Task: estimate the GGA-PBEsol result for Ti4AgCu3Al4 [Amm2, no. 38].
Answer: density of states N(E) averaged over approximately E_F ± 0.4 eV 0.833 states/eV per atom, spin polarization near the Fermi level -4.51 % and maximum spin magnetic moment on a single atom 0.894 Bohr magnetons

Q: What does r²SCAN give for hafnium at the titanium position (site 2 of 3) in Ti5Ru6Zn [C2/m, no. 12] (1 in 10)?
A: The density of states N(E) averaged over approximately E_F ± 0.4 eV is 0.482 states/eV per atom.